DFT results

compound  symmetry  system  method  outward relaxation of surface U atoms relative to the slab center [Å]  outward relaxation of surface In atoms relative to the slab center [Å]
UIn3  Pm-3m  (1 1 1) face, top layer UIn3, then UIn3  r2SCAN  -0.03  0.16